Calculated properties

| formula | space group | method | Bader partial charge averaged over Sr sites [e] | Bader partial charge averaged over Zn sites [e] | Bader partial charge averaged over Al sites [e] | Bader partial charge averaged over Sn sites [e] |
|---|---|---|---|---|---|---|
| Sr₂Zn₃AlSn₄ | P4̄m2 | r2SCAN | 1.42 | -0.14 | 0.93 | -0.84 |